Calculated properties

Calculations on CuC10O2N2H8S2 [P-1] with r²SCAN+rVV10 yield a carbon 2p occupation number per atom of 2.6, a centre of gravity of the occupied C 2p states with respect to the top of the valence band of -5.71 eV, an oxygen 2p occupation number per atom of 4.6, a centre of gravity of the occupied O 2p states with respect to the top of the valence band of -4.23 eV, a sulfur 3p occupation number per atom of 4.4 and a centre of gravity of the occupied S 3p states with respect to the top of the valence band of -2.66 eV. With r²SCAN+rVV10, we obtain for RhAu2Bi8 [C2/m] a rhodium 4d occupation number per atom of 8.5, a rhodium 4d band centre (filled states only, Fermi level at zero) of -2.47 eV, a gold 5d occupation number per atom of 9.7, a gold 5d band centre (filled states only, Fermi level at zero) of -4.63 eV, a bismuth 6s occupation number per atom of 1.9 and a bismuth 6s band centre (filled states only, Fermi level at zero) of -10.95 eV. With r²SCAN+rVV10, we obtain for KAcTe4 [P4/nbm] a potassium 3p occupation number per atom of 6.0, a centre of gravity of the occupied K 3p states with respect to the top of the valence band of -14.28 eV, an actinium 6d occupation number per atom of 2.0, an actinium 5f occupation number per atom of 0.4, a centre of gravity of the occupied Ac 5f states with respect to the top of the valence band of -3.05 eV and a tellurium 5s occupation number per atom of 1.8. Calculations on Nb2Ni5Te6 [P-1] with r2SCAN yield a tellurium 5p occupation number per atom of 4.3 and a tellurium 5p band centre (filled states only, Fermi level at zero) of -3.63 eV. With r2SCAN, we obtain for La3Mg7Cu4 [C2/m] a lanthanum 5d occupation number per atom of 2.9, a lanthanum 5d band centre (filled states only, Fermi level at zero) of -1.68 eV, a lanthanum 4f occupation number per atom of 0.1, a lanthanum 4f band centre (filled states only, Fermi level at zero) of -1.24 eV, a copper 3d occupation number per atom of 9.8 and a copper 3d band centre (filled states only, Fermi level at zero) of -3.09 eV. With r2SCAN, we obtain for La4Ni2Ag3 [P2/m] a lanthanum 5d occupation number per atom of 2.4, a lanthanum 5d band centre (filled states only, Fermi level at zero) of -1.86 eV, a lanthanum 4f occupation number per atom of 0.2, a lanthanum 4f band centre (filled states only, Fermi level at zero) of -1.62 eV, a nickel 3d occupation number per atom of 8.9 and a nickel 3d band centre (filled states only, Fermi level at zero) of -1.90 eV. Calculations on Sr2PdPt3Al4 [P-4m2] with r2SCAN yield a palladium 4d occupation number per atom of 9.4, a palladium 4d band centre (filled states only, Fermi level at zero) of -3.64 eV, a platinum 5d occupation number per atom of 9.2, a platinum 5d band centre (filled states only, Fermi level at zero) of -3.77 eV, an aluminum 3p occupation number per atom of 2.2 and an aluminum 3p band centre (filled states only, Fermi level at zero) of -3.22 eV. Calculations on Zr3TiC2Sb2 [P3m1] with r2SCAN yield a zirconium 4d occupation number per atom of 3.0, a titanium 3d occupation number per atom of 2.8, a titanium 3d band centre (filled states only, Fermi level at zero) of -2.31 eV, a carbon 2p occupation number per atom of 3.3, a carbon 2p band centre (filled states only, Fermi level at zero) of -3.35 eV and an antimony 5s occupation number per atom of 1.6. Calculations on Ba3Ag9In2 [Immm] with r2SCAN yield an indium 5p occupation number per atom of 2.6 and an indium 5p band centre (filled states only, Fermi level at zero) of -2.49 eV. Calculations on Ba7TeSe5 [Cmcm] with r²SCAN+rVV10 yield a selenium 4p occupation number per atom of 5.4 and a selenium 4p band centre (filled states only, Fermi level at zero) of -3.63 eV. With r2SCAN, we obtain for ScNiGe [Pnma] a germanium 4p occupation number per atom of 3.4 and a germanium 4p band centre (filled states only, Fermi level at zero) of -3.23 eV. Calculations on Zr2Ni3AuAl2 [P3m1] with r2SCAN yield an aluminum 3p occupation number per atom of 2.6 and an aluminum 3p band centre (filled states only, Fermi level at zero) of -3.06 eV.